| Formula | Symmetry | System | Functional | Remark | Result |
|---|---|---|---|---|---|
| bare W(110) | - | reaction imidazole → C3H3N2* + H* (by C-H scission), 1.13 nm² cell | optB88-vdW//r2SCAN+rVV10 | not checked against measurements | ΔE_rxn (separated reactants → adsorbed products, surface annealed) -2.54 eV |
| O site occupied by F in a stack of amorphous SiO2 between two Mo(110) contacts with an extra 1.8 O per nm² | - | in a-SiO2, 9.1 Å from the outermost atomic plane of the electrode at interface 1, coordinated by 2 Si, 8.9×10¹³ cm⁻² | DFT (r2SCAN) | one site in one model; includes a wider rearrangement of the stack; a lone defect's would differ; not checked against measurements | defect formation energy at the electrode Fermi level, referenced to F2 and O2 molecules 2.21 eV |
| charge-compensated Ba-doped tetragonal HfO2 (P42/nmc) with Ba on 3.12% of cation sites and vacancies on 1.56% of O sites | - | coherent with the (001) plane of the polar phase at -1% biaxial strain, in its own most stable orientation, one SQS supercell (Hf31BaO63) | DFT-PBEsol | the same calculation in r2SCAN+rVV10 missed its lab check; the tetragonal cell is distorted, and is tetragonal only on average | energy difference from the polar Pca2_1 film, E − E_film(Pca2_1) 61.4 meV per formula unit |
| the gas-phase reaction Bi(hmds)3 → Bi(hmds)2 + hmds | - | hmds: bis(trimethylsilyl)amido | ωB97M-V//PBE0-D3(BJ) | not checked against measurements | enthalpy of bond dissociation at 298 K 233.7 kJ mol⁻¹; ΔrG (298 K, 1 bar) 148 kJ mol⁻¹; ΔrG (500 K, 1 bar) 91 kJ mol⁻¹; ΔrG (700 K, 1 bar) 34 kJ mol⁻¹ |
| polar orthorhombic (Pca21) ZrO2 with La on 6.25% of the cation sites and Ta on 6.25% of the cation sites | - | stress-free, one quasi-random Zr28La2Ta2O64 cell, uniform polarization reversal through the tetragonal structure | DFT-PBEsol | not checked against measurements; probably an upper bound | polarisation switching barrier 29.8 meV per formula unit |
| Ru(0001) with one fcc-bound H atom per top-layer Ru atom | - | C atom (in CH4, which has no bond to the surface; bonded to 4 H) of reacted AlMe2(OiPr) (split into C4H10AlO (on Ru) and CH4 (with H from the slab, with no bond to the surface)), adsorbed at a surface density of 0.99 × 10¹⁴ per cm² | r2SCAN on r2SCAN+rVV10 geometries | other products may be lower; the hole is probably overscreened in this small cell | Bader charge on core-ionised C, counting the hole's positive charge -1.16 e; increase in the adsorbate's Bader electron population with the core hole (an overestimate of the charge transfer) 0.26 |
| pair of neutral K and Kr atoms in vacuum | - | lowest-energy state found, with respect to the isolated atoms | scalar-relativistic ωB97M-V | not checked against measurements | E_int at R = 3.25 Å 0.118 eV; E_int at R = 3.5 Å 0.071 eV |
| bare WC(0001), ending in W | - | reaction Ru(EtCp)2 → C14H17Ru* + H* (by C-H scission; Ru(EtCp)2 = bis(ethylcyclopentadienyl)ruthenium), lateral cell area: 0.88 nm² | r2SCAN+rVV10 | this method missed its lab check on barriers; crowded by its periodic images | apparent barrier (transition state vs. separated reactants) -2.66 eV |
| the gas-phase reaction InCl2(OCH2CF3) → InCl2 + OCH2CF3 | - | - | PBE0-D3(BJ) | not checked against measurements | enthalpy of bond dissociation at 298 K 280.8 kJ mol⁻¹; molar reaction entropy Δ_rS_m at 298 K and 1 bar 187 J/(mol K) |
| interstitial C atom close to the interface between SiO2 and 4H-SiC(11-20) | - | 0.9 Å into the 4H-SiC from interface 1, bonded to 1 C + 2 Si at charge +2, bonded to 1 C + 3 Si at charge -2 | hybrid DFT (HSE06) | one site in one model; one charge is only metastable; a lower state of another sort isn't counted; not converged with the cell's size; this method missed its lab check; includes rebonding | optical charge-transition level from charge -2 to -1, relative to the 4H-SiC VBM 2.54 eV; E(q = -1, geometry of q = -2) − E(q = -1, relaxed geometry) 0.87 eV; configuration coordinate displacement ΔQ for the -1/-2 transition 3.9 amu^½ Å |
| elementary step Al(Me-amd)(CH3)2* → Al(CH3)2* + Me-amd* on the Al/Co-terminated CoAl (110) facet | - | Me-amd: N,N'-dimethylacetamidinate | harmonic transition-state theory on RPBE//rev-vdW-DF2 | a bond is so stretched that an adsorbate may be little more than its pieces; the barrier may be far too high, as the path may not begin at the reactant's lowest pose | log10(kf/s⁻¹) at 200 °C 5.4; log10(kf/s⁻¹) at 300 °C 6.5; log10(kf/s⁻¹) at 400 °C 7.2 |
| gas-phase negative ion formation via e⁻ + SiHF2Cl → SiHFCl⁻ + F | - | - | PBE0-D3(BJ)//ωB97X-D3(BJ) | not checked against measurements | thermochemical threshold at 0 K 4.60 eV |
| amorphous indium gallium zinc oxide with an atomic ratio of In:Ga:Zn = 5:1:3 | - | Ga atom (bonded to 4 O at 1.81 to 1.92 Å), quenched sample no. 3, free of defects | HSE06 on r2SCAN geometries | such values missed their lab check; a learned potential made the glass | C_Q (e²qQ/h) of ⁷¹Ga 18.1 MHz |
| CoSi2 | Fm-3m, no. 225 | free-standing (111) slab, 3.99 nm thick,, atomic layers: 39, termination: Si on Co (both faces), unrelaxed first interlayer spacing: 0.77 Å, temperature: 300 K, current direction: [1-21] | RPBE on rescaled r2SCAN geometries | not checked against measurements | ballistic conductance per unit width for a Fermi level shift of -0.2 eV 41.3 G₀/nm; ballistic conductance per unit width for a Fermi level shift of -0.1 eV 39.2 G₀/nm; ballistic conductance per unit width for a Fermi level shift of +0.1 eV 36.3 G₀/nm; ballistic conductance per unit width for a Fermi level shift of +0.2 eV 33.7 G₀/nm |
| gas-phase reaction [Pb(NH2)2]2 → 2 Pb(NH2)2 | - | - | CCSD(T)//PBE0-D3(BJ) | not checked against measurements | ΔH_diss(298 K) 154.3 kJ mol⁻¹ |
| MoCl5 on Mo(110) precovered with 0.5 ML O in threefold hollow sites, (2×1) cell | - | non-dissociative adsorption, θ = 0.89 nm⁻² | r2SCAN+rVV10 | partly dissociated, with a bond stretched by over 18%; at best metastable, as a reacted form is lower in r2SCAN+rVV10 | shortest adsorbate–surface Cl–Mo distance 2.53 Å; largest Δd(Mo-Cl) on adsorption 0.428 Å |
| Y_Hf in the Ti3AlC(001)/m-HfO2(001)/Ti3AlC(001) stack | - | site 2.9 Å from the electrode's outer plane (interface 1), 6 O neighbours, 7.5×10¹³ /cm² | LAK | one site in one model; not checked against measurements | formation energy at the electrode's Fermi level (against hcp Y and hcp Hf) -1.05 eV |
| monoclinic ZrO2(-111), hydroxylated (4.5 bridging OH per nm²) | - | tetrakis(dimethylamido)zirconium adsorbed on a full inhibitor layer of acetic acid (bound by AcOH + OH* → C2H3O2* + H2O; 4.5 per nm²), less one molecule per cell,, lateral cell area: 1.33 nm² | HSE06-D3(BJ)//r2SCAN+rVV10 | not checked against measurements | ΔE_ads for the molecularly adsorbed state (negative = stable) -1.13 eV |
| amorphous indium gallium zinc oxide with an atomic ratio of In:Ga:Zn = 1:3:2 | - | Zn atom (bonded to 4 O at 1.89 to 2.07 Å), quenched sample no. 1, free of defects | HSE06 on r2SCAN geometries | such values missed their lab check; a learned potential made the glass | ⁶⁷Zn NQCC (C_Q) 22.5 MHz |
| the gas-phase dissociative electron attachment e⁻ + GeH3(OiPr) → GeH3 + OiPr⁻ | - | - | PBE0-D3(BJ)//ωB97X-D3(BJ) | not checked against measurements | thermochemical threshold at 0 K 1.93 eV |
| gas-phase ion-pair formation e⁻ + BMe2(OSiMe3) → BMe2⁺ + OSiMe3⁻ + e⁻ | - | - | ωB97M-V//ωB97X-D3(BJ) | not checked against measurements | thermochemical threshold at 0 K 9.44 eV |
| Y2Si2O7 with an amorphous structure | - | reaction Si-O + H2O → Si-OH + H-O of one molecule with one Si-O bond, one scissile bond of 1.7 Å chosen for a low-energy product, 4 O around the attacked Si, 2 Si and 1 Y around the leaving O at 128° and 139° to the scissile bond | r2SCAN on r2SCAN+rVV10 geometries | the same calculation in r2SCAN+rVV10 missed its lab check on reaction energies; a learned potential made the glass; other bonds change too; the search is unsure in glasses with a metal | ΔEr with respect to the isolated gas molecule and the empty glass host (exothermic if < 0) -0.81 eV |
| amorphous In-Ga-Zn oxide (In:Ga:Zn = 2:2:1) | - | Ga atom (bonded to 4 O at 1.84 to 1.89 Å) (the lower in coupling of 2 such), defect-free, quenched sample 4 | r2SCAN with semicore states | such values missed their lab check; a learned potential made the glass; the sign means little, as η is near 1 | C_Q (e²qQ/h) of ⁷¹Ga -18.7 MHz |
| H/Si(110) at a coverage of one H on every top-layer Si atom | - | etch step (*Si)(*SiH)2Si(OH) + HF(g) → (*Si)(*SiH)SiF(OH) + *SiH2 (HF breaking the Si-Si chain bond), periodic slab with a lateral area of 1.25 nm² | transition-state theory on r2SCAN+rVV10 | this method missed its lab check on barriers | log₁₀ of the barrier-crossing rate (s⁻¹ per free site) from the gas phase at 25 °C and 1 Torr -19.7; log₁₀ of the barrier-crossing rate (s⁻¹ per free site) from the gas phase at 250 °C and 1 Torr -10.1; log₁₀ of the barrier-crossing rate (s⁻¹ per free site) from the gas phase at 600 °C and 1 Torr -4.9; log10 k (k in s⁻¹, reaction from the adsorbed state, 25 °C) -17.2; log10 k (k in s⁻¹, reaction from the adsorbed state, 250 °C) -4.7; log10 k (k in s⁻¹, reaction from the adsorbed state, 600 °C) 1.9 |